At the revTPSS level, a two-dimensional structure of ordered W<sub>0.5</sub>Mo<sub>0.5</sub>S<sub>1.5</sub>Se<sub>0.5</sub> shows an electron effective mass of 0.40 electron masses.

According to DFT-PBEsol, Cd<sub>3</sub>SnHgSe<sub>5</sub> in No. 160 has a density of states within about 0.2 eV of the Fermi level of 0.174 states/eV per atom.

According to revTPSS, Ta3NbRu4 in I4/mmm (-1.6% uniaxial strain along [110]) has a calculated band gap of 0.00 eV.

At the HSEsol level, Zr<sub>8</sub>W in No. 139 shows a density of states within about 0.2 eV of the Fermi level of 1.213 states/eV per atom.